We ran r²SCAN+rVV10 on HfO<sub>2</sub>:(Sr,W) in the polar Pca2₁ phase, on 3.12% and 3.12% of cation sites respectively (stress-free, one quasi-random Hf30SrWO64 cell, single domain, axis 1 the long one and 3 along the polarization as counted from fluorite) (remark: not checked against measurements) and found that its elastic tensor component C<sub>44</sub> is 94 GPa, its elastic tensor component C<sub>55</sub> is 91 GPa and its elastic tensor component C<sub>66</sub> is 133 GPa. When the polar Pca2₁ phase of ZrO<sub>2</sub> with 3.12 cat.% Zn and compensating vacancies on 1.56% of O sites ((001) film at +2% biaxial strain, one quasi-random Zr31ZnO63 cell, single domain, axis 1 the long one and 3 along the polarization as counted from fluorite) is calculated with DFT (LDA) (remark: not checked against measurements), the elastic tensor component C<sub>44</sub> is 75 GPa, the elastic tensor component C<sub>55</sub> is 71 GPa and the elastic tensor component C<sub>66</sub> is 99 GPa. We ran hybrid DFT (HSE06) on ZrO<sub>2</sub>:(Sr,Nb) in the polar Pca2₁ phase, on 3.12% and 6.25% of cation sites respectively (stress-free, one quasi-random Zr29Nb2SrO64 cell, single domain, axis 1 the long one and 3 along the polarization as counted from fluorite) (remark: not checked against measurements) and found that its elastic tensor component C<sub>44</sub> is 85 GPa, its elastic tensor component C<sub>55</sub> is 76 GPa and its elastic tensor component C<sub>66</sub> is 115 GPa. When polar orthorhombic (Pca21) Hf0.5Zr0.5O2 with Al on 6.25% of the cation sites and H on 3.12% of the anion sites (stress-free, one quasi-random Hf15Zr15Al2O62H2 cell, single domain, axis 1 the long one and 3 along the polarization as counted from fluorite) is calculated with DFT (r2SCAN) (remark: not checked against measurements), the elastic tensor component C<sub>44</sub> is 84 GPa, the elastic tensor component C<sub>55</sub> is 70 GPa and the elastic tensor component C<sub>66</sub> is 109 GPa. When the polar Pca2₁ phase of ZrO<sub>2</sub> with 12.5 cat.% Tb and compensating vacancies on 3.12% of O sites (stress-free, one quasi-random Zr28Tb4O62 cell, single domain, axis 1 the long one and 3 along the polarization as counted from fluorite) is calculated with DFT (PBEsol) (remark: not checked against measurements; a more distorted form of the stress-free polar phase is lower), the elastic tensor component C<sub>44</sub> is 66 GPa, the elastic tensor component C<sub>55</sub> is 64 GPa and the elastic tensor component C<sub>66</sub> is 94 GPa. We ran DFT (PBEsol) on Hf<sub>0.5</sub>Zr<sub>0.5</sub>O<sub>2</sub>:(Zn,W) in the polar Pca2₁ phase, on 6.25% and 6.25% of cation sites respectively (stress-free, one quasi-random Hf14Zr14Zn2W2O64 cell, single domain, axis 1 the long one and 3 along the polarization as counted from fluorite) (remark: not checked against measurements) and found that its elastic tensor component C<sub>44</sub> is 77 GPa, its elastic tensor component C<sub>55</sub> is 77 GPa and its elastic tensor component C<sub>66</sub> is 103 GPa.